DFT results

PdRuSi2 (space group P2_1/m), biaxial ε∥ = -1%, (001) plane by PBE → cell volume per atom 14.1 Å3/atom
InAl4GaN6 (space group P3m1), biaxial ε∥ = +3%, (10-10) plane by LDA → cell volume per atom 11.6 Å3/atom
ordered ZrGe0.25Si1.75 (space group C2) by PBEsol → mass per unit volume 5.352 g cm⁻³, avg. NN distance rNN 2.644 angstrom, a 5.083 angstrom, b-axis lattice constant 8.641 angstrom, unit cell dimension c 8.959 angstrom, lattice parameter β (conventional cell) 90.00 °
CoCuGeSi (space group Pmc2_1), uniaxial [010] strain of +1.2% by AM05 → cell volume per atom 12.9 Å3/atom
zinc-blende BP (space group F-43m) by PBEsol → directional harmonic mean hole mass ⟨1/mh*⟩⁻¹ 0.277 m_0
ZnS (space group P6_3mc), biaxial ε∥ = +1.6%, (11-20) plane by Stillinger-Weber (force field) → strain energy Es 2.960 meV/atom, avg. in-plane stress (+ = tension) 1.510 GPa
TiV2 (space group Fd-3m) by rev-vdW-DF2 → average DOS within approximately ±0.2 eV of the Fermi level 2.687 states/eV per atom
HfNb2CN2 (space group P3m1), biaxial ε∥ = -1%, (11-20) plane by PBEsol → average DOS within approximately ±0.2 eV of the Fermi level 0.398 states/eV per atom, strain energy Es 4.180 meV/atom, avg. in-plane stress (+ = tension) -6.071 GPa
CaLaNi2S6 (space group Fm-3m) by PBEsol → average DOS within approximately ±0.2 eV of the Fermi level 0.636 states/eV per atom
Mg2CaHgO4 (space group R3m) by PET-OMat-S+D3(BJ) (machine-learned potential) → cell volume per atom 11.7 Å3/atom
TiWAs2 (space group Imm2), (010)-plane biaxial strain: +1%, cell clamped out of plane by PBEsol → strain energy Es 3.447 meV/atom, avg. in-plane stress (+ = tension) 3.574 GPa
Al2B4N5Sb (space group Cm) by rVV10 → cell volume per atom 14.5 Å3/atom